Calculated properties

With rev-vdW-DF2, we obtain for OS2Se3Sn4Te2 (No. 6) a theoretical band gap of 0.00 eV.
Calculations on Ag6CaLa2 (No. 191) with DFT-HSE06 yield a formation energy of -0.26 eV per atom.
With LMBJ, we obtain for O substituting for N (next to 5 Al and 1 Ga) in Ga2Al5N7 (C2/m) (7.14% O) a theoretical widest gap near the Fermi level of 3.982 eV and a theoretical gap between filled and empty levels of 0.000 eV.
With DFT-PBEsol, we obtain for the (001) surface of plattnerite (O2Pb) (6.8 Å film) an ionization energy of 6.84 eV.
Calculations on the N_O defect (4-fold site) in LiO2 (No. 14) (1 in 32) with OFR2 (remark: doubtful: the moment doesn't fit the electron count, so bands are partly filled on this k-mesh) yield a net spin moment of the cell of 1.901 μB and a largest spin moment on one atom of 0.330 μB.
With DFT-PBEsol, we obtain for CFe2Sn2Y2 (010) (No. 12) (4.1 Å film) a density of states within about 0.2 eV of the Fermi level of 0.797 states/eV per atom.
Calculations on CaIrNiP2 (100) (No. 119) (3.9 Å film) with optB88-vdW yield a surface energy of 1.29 J/m².
Calculations on the S_O defect in spinel O4Sc2Zn (12.5% S) with DFT-PBEsol yield a theoretical widest gap near the Fermi level of 1.995 eV and a theoretical gap between filled and empty levels of 1.995 eV.
Calculations on the (110) surface of Sc4Rh3Cu (P4/mmm) (6.7 Å film) with r2SCAN+SOC (remark: doubtful) yield a density of states within about 0.2 eV of the Fermi level of 0.542 states/eV per atom.
Calculations on AgAl2Cu2 (101) (No. 127) (10.3 Å film) with r2SCAN+rVV10+SOC yield a work function of 4.67 eV.
Calculations on Cd substituting for Ca (14-fold site) in Ca5MgGa2 (Fmmm) (1 in 20) with DFT-r2SCAN yield a density of states within about 0.4 eV of the Fermi level of 0.770 states/eV per atom.
Calculations on the (100) surface of ScCoNiGe2 (I-4m2) (7.6 Å film) with DFT-r2SCAN yield a density of states within about 0.2 eV of the Fermi level of 0.552 states/eV per atom, a spin polarisation near the Fermi level of 3.10 % and a largest spin moment on one atom of 0.333 μB.
Calculations on the (100) surface of Au5Ag2Cu (I4/mmm) (10.0 Å film) with DFT-r2SCAN yield a work function of 4.74 eV.
Calculations on AsF3Ge3O4 (No. 146) with DFT-HSE06 yield a theoretical band gap of 5.14 eV.
Calculations on MoNb2 (001) (No. 139) (4.9 Å film) with DFT-PBEsol yield a work function of 3.66 eV.
Calculations on Ag3Au3HgMg2 (No. 8) with r2SCAN-L (remark: doubtful: it includes the strain energy of another functional's geometry) yield an energy of mixing from Mg2Au3Ag4 and Mg2Au3Hg4 in the C2/m structure of 0.677 meV/atom.